Computed values

| formula | symmetry | functional | remark | energy of mixing from InS and InTe in the Pnnm structure [meV/atom] |
|---|---|---|---|---|
| ordered InTe0.25S0.75 | #6 | WC | doubtful: it includes the strain energy of another functional's geometry | 33.84 |